Q: What does G₀W₀@r2SCAN, before the exciton give for AlTaO₄ (No. 12)?
A: The theoretical QP gap Eg (G₀W₀, no e–h interaction) is 6.75 eV.

Q: What does G₀W₀@r2SCAN, before the exciton give for ordered PbZr₀.₂Ti₀.₈O₃ (No. 35)?
A: The theoretical QP gap Eg (G₀W₀, no e–h interaction) is 3.85 eV.